Formula	Symmetry	System	Theory	Remark	Result
amorphous HfO2 with 6.7 OH per nm²	-	H2O adsorbed on a full inhibitor layer of butylphosphonic acid (bound by BuPO3H2 + OH* → PC4H10O3* + H2O; 3.3 per nm²), 1.19 nm² cell, gas at 10 Pa	transition-state theory on r²SCAN+rVV10	this method missed its lab check on layers' densities and losses; includes a rearrangement of the surface; one patch of a glass that a learned potential made	log10 of the equilibrium fractional coverage by the intact molecule, ignoring reactions (250 °C) -4.6
elemental ruthenium	P63/mmc	Cu_Ru at the (10-12) CTB	r2SCAN	not checked against measurements; the reference site may not be converged	segregation energy (on the tighter site in the fault plane, negative if bound) -0.457 eV
B–N bond cleavage in adsorbed BN on Mo(110), leaving B* and N*	-	-	harmonic transition-state theory on r²SCAN+rVV10//rev-vdW-DF2	the same calculation in rev-vdW-DF2 missed its lab check on barriers	log10 of the forward rate constant in s⁻¹ (200 °C) -1.2; log10 of the forward rate constant in s⁻¹ (300 °C) 1.3; log10 of the forward rate constant in s⁻¹ (400 °C) 3.1; log10 of the backward rate constant in s⁻¹ (300 °C, per site at unit coverages) 4.3
4H-SiC	P63mc	interstitial Fe, net spin 3 μB at charge +1 and 2 μB at charge 0, in a metastable form at charge 0	HISS	this method missed its lab check	transition level above valence band (+1/0) 2.68 eV; transition level below conduction band (+1/0) 1.01 eV
O-site F dopant in low-density a-InGaZnO4 (5.53 g/cc)	-	host O site (original neighbors: Ga 1.86 Å, Zn 1.96 Å, In 2.11 Å), Fermi level: CBM, references: 1/2 F2, 1/2 O2	HSE06	a learned potential made the glass; not checked against measurements; one site in one model; includes a lasting rearrangement of the glass	formation energy (charge -1) -0.31 eV
electron-impact cracking of InCl2(OSiH3) gas to InCl(OSiH3)⁺ + Cl + 2e⁻	-	-	PBE0-D3(BJ)//ωB97X-D3(BJ)	not checked against measurements	thermochemical threshold energy at 0 K 11.53 eV
amorphous Si3N4 with 4.3 F and 4.3 NH per nm²	-	reaction N-H* + MoCl5 → N-MoCl4* + HCl, 1.16 nm² cell	r²SCAN+rVV10	its edge-sharing tetrahedra may be unusually reactive; one patch of a glass that a learned potential made; the slab has a lower form	length of the new Mo-N bond in the product 1.88 Å
OH-terminated amorphous Al2O3 (7.2 OH nm⁻²)	-	reaction O-H* + MoCl5 → O-MoCl4* + HCl at a full inhibitor layer of aniline (bound by aniline + OH* → C6H6N* + H2O; 4.5 per nm²), less one molecule per cell,, 1.11 nm² supercell, gas pressure 10 Pa	transition-state theory on HSE06-D3(BJ)//r²SCAN+rVV10	not checked against measurements; a surface atom is drawn up, over an unknown barrier; an unconfirmed saddle; one patch of a glass that a learned potential made; the slab has a lower form; with estimated vibrations	log10 of the net rate per site in s⁻¹, ignoring competing reactions (250 °C) -12.8; log10 of the net rate per site in s⁻¹, ignoring competing reactions (400 °C) -10.5; log10 of the net rate per site in s⁻¹, ignoring competing reactions (550 °C) -9.0
splitting of a free IrOBr4 molecule into neutral IrBr4 and O fragments	-	-	ωB97M-V//ωB97X-D3(BJ)	not checked against measurements; a ground state's spin is unsure	bond dissociation energy at 0 K 2.88 eV
OH-terminated amorphous Ta2O5 (4.7 OH nm⁻²)	-	bis(acetylacetonato)dioxomolybdenum adsorbed, 1.27 nm² supercell, gas pressure 10 Pa	transition-state theory on r²SCAN+rVV10	not checked against measurements; one patch of a glass that a learned potential made; the slab has a lower form	log10 of the equilibrium fractional coverage by the intact molecule, ignoring reactions (250 °C) -0.2
Ir(CH2CCH2)(CO)3 on the (111) surface of iridium	-	-	RPBE//rev-vdW-DF2	the same calculation in rev-vdW-DF2 missed its lab check; some starts fell apart, so it may be short-lived	formation energy (against Ir(s), CH4(g), H2O(g) and H2(g)) 8.32 eV
AlN (wurtzite), B content 4.17% of cation sites	-	(0001) film, biaxial strain ε = +3%, one Al46B2N48 quasirandom cell, no domain walls	PBEsol	not checked against measurements	piezoelectric constant e33 2.26 C/m²; piezoelectric constant e31 -0.48 C/m²; piezoelectric constant e15 -0.09 C/m²; piezoelectric constant e31,f of a clamped film -1.37 C/m²
aqueous SiH(GeH3)F-GeH3 + OH⁻ reaction (Si–Ge cleavage, SiGe cluster model)	-	3 additional explicit water molecules, 1 M etchant, associative mechanism	ωB97M-V/C-PCM//B3LYP-D4	this method missed its lab check; rough, as its top isn't a saddle; ωB97M-V's barriers for Ge and SiGe are far above those from measured etch rates	Gibbs energy barrier at 25 °C (largest rise from the reactants or any minimum reached first) 36.3 kJ/mol; log10 of the Eyring rate per bond in s⁻¹ (25 °C, 1 mol/L of etchant) 6.4
monoclinic zirconium(IV) oxide	-	Ag at the Zr position (Ag_Zr), q = -1	r2SCAN	-	Bader charge of O (mean over 2 atoms 2.0 Å from the defect's centre, the lower in value of 2 sorts there) -1.19 e; Bader charge of O (mean over 2 atoms 2.0 Å from the defect's centre, the higher in value of 2 sorts there) -1.12 e; Bader charge of O (mean over 2 atoms 2.9 Å from the defect's centre) -1.27 e; Bader charge of O (one atom 3.0 Å from the defect's centre) -1.31 e; Bader charge of Zr (one atom 3.0 Å from the defect's centre) 2.65 e; Bader charge of O (one atom 3.1 Å from the defect's centre) -1.31 e
amorphous SiO2 with 4.1 OH per nm²	-	(1,3-cyclohexadiene)(p-cymene)ruthenium adsorbed on a full inhibitor layer of bis(dimethylamino)dimethylsilane (bound by SiMe2(NMe2)2 + H* → SiC4H12N* + C2H7N; 2.1 per nm²), 1.45 nm² cell, gas at 10 Pa	transition-state theory on HSE06-D3(BJ)//r²SCAN+rVV10	not checked against measurements; one patch of a glass that a learned potential made; the slab has a lower form; with estimated vibrations	log10 of the equilibrium fractional coverage by the intact molecule, ignoring reactions (250 °C) -7.7
TiO2 (anatase, 8 f.u. cell, 3 Sn in place of Ti)	-	single SQS, zero stress, space group P2, ideal anatase axes with a ≤ b	PBEsol	the same calculation in PBEsol on the r2SCAN+rVV10 structure missed its lab check	optical permittivity along a 5.48; optical permittivity along b 5.48; optical permittivity along c 5.35
electron-attachment-induced fragmentation of vapor-phase GaH2I into GaH2⁻ and neutral I	-	-	r²SCAN-D4//ωB97X-D3(BJ)	not checked against measurements	thermochemical threshold energy at 0 K 2.17 eV
gallium mononitride	-	F–Ge defect pair (F_i–Ge_Ga), q = 0	r2SCAN	-	Bader charge of N (mean over 3 atoms 1.9 Å from the defect's centre) -1.59 e; Bader charge of Ga (mean over 2 atoms 2.5 Å from the defect's centre) 1.69 e; Bader charge of Ga (mean over 2 atoms 2.7 Å from the defect's centre) 1.61 e; Bader charge of N (one atom 2.9 Å from the defect's centre) -1.60 e; Bader charge of N (mean over 3 atoms 3.0 Å from the defect's centre) -1.59 e; Bader charge of Ga (mean over 2 atoms 3.4 Å from the defect's centre) 1.62 e
Mn diffusion along the coincidence interface of Cu(111) with β-Si3N4(0001)	-	matched at 9:1 surface cells, rotated by 0°, Si3N4 strained by -0.3% and -0.3%	PBEsol	the same calculation in r2SCAN missed its lab check; an idealized interface	migration barrier of the pair of substitutional Mn and a vacancy on Cu sites (along [-101]) 1.18 eV; migration barrier of the pair of substitutional Mn and a vacancy on Cu sites (along [1-21]) 1.18 eV; migration barrier of the Mn interstitial or interstitialcy (along [-101]) 1.93 eV; migration barrier of the Mn interstitial or interstitialcy (along [1-21]) 1.93 eV
the aqueous equilibrium [Hf(OH)(H2O)7]³⁺ ⇌ [Hf(OH)2(H2O)6]²⁺ + H⁺	-	-	ωB97M-V/SMD//B3LYP-D4 with 12 explicit outer waters plus a DLPNO-CCSD(T) correction found without them	the same calculation in ωB97M-V/SMD missed its lab check; the method's mean absolute error on like measurements is 1.9 log units	pKa at 25 °C 2.2
wurtzite AlN with Sc on 33.3% of the cation sites	-	(0001) film at +1% biaxial strain, one quasi-random Al32Sc16N48 cell	LDA	not checked against measurements	longitudinal sound speed along c at open circuit 8.40 km/s
two-atom system of uncharged In and Tl in free space	-	lowest electronic state found, relative to the separated-atom limit	scalar-relativistic MP2	not checked against measurements; lacks spin-orbit coupling, which matters here	interaction energy (2 Å apart) 3.630 eV; interaction energy (2.2 Å apart) 0.737 eV; interaction energy (2.4 Å apart) -0.541 eV; interaction energy (2.6 Å apart) -1.013 eV
Cl-passivated Si(100)-2×1 surface made up of Cl–Si–Si–Cl dimers	-	band of the Si-Cl stretch of Cl bonded to Si (mixed with the motion of the slab's own bonds; the lower in wavenumber of 2 such; 7 modes per cell), 1.2 nm² supercell	r²SCAN+rVV10	-	mean length of the stretching bonds 2.057 Å; Cartesian force constant between the bond's two atoms (along the bond) 14.9 eV/Å²
Al(dmap)I adsorbed on Al-terminated θ-CuAl2(001)	-	dmap: 1-dimethylamino-2-propoxide	rev-vdW-DF2	this method missed its lab check	formation energy (against Al(s), CH4(g), H2O(g), NH3(g), HI(g) and H2(g)) 0.35 eV